DFT results

compound & symmetry & theory & heat of formation [eV/atom] \\
\hline
Cs2 O12 Sr1 V4 & P4/mmm & r2SCAN & -2.70 \\
InGa2N3 & Cmc21 & r2SCAN & -0.46 \\
Co1 O8 S2 Sn1 & P1̄ & r²SCAN+U & -1.53 \\
Cu2 Ni1 O4 & I4₁/a & r²SCAN+U & -0.78 \\
AgInSnS4 & Imma & r2SCAN & -0.56 \\
KSbO3-type Bi₃Ru₃O₁₁ & - & r2SCAN & -1.24 \\
2H-niobium ditelluride & - & r²SCAN+rVV10 & -0.54 \\
AlNbO₄ (aluminum niobate) & P2/c & r2SCAN & -3.08 \\
LaPdSbO6 & P312 & r2SCAN & -1.91 \\
Ba2 In1 Se5 Y1 & Cmc2₁ & r²SCAN+rVV10 & -1.94 \\
YScS3 & Pnma & r2SCAN & -2.30 \\
Ba1 Mn1 Na2 O8 P2 & P3̄m1 & r²SCAN+U & -2.71 \\